Computed values

[r²SCAN ΔSCF on r²SCAN+rVV10 geometries] bare Rh(111), surface Rh atom (bonded to 9 Rh, and to 2 C of the adsorbate; 0.1 Å above the adsorbate-free surface's top heavy atom; one of 2 alike) beside intact adsorbed aniline, coverage 1.01 per nm² (remark: its lab check passed, but had no case like this): Rh 3d5/2 core-level binding energy (CLBE, Fermi-level reference, aligned to one measured peak) = 307.17 eV, ΔBE(Rh 3d5/2) vs. the substrate peak = -0.05 eV, initial-state Rh 3d5/2 chemical shift referenced to the substrate signal = -0.33 eV, final-state contribution to the Rh 3d5/2 core-level shift relative to the substrate peak = 0.28 eV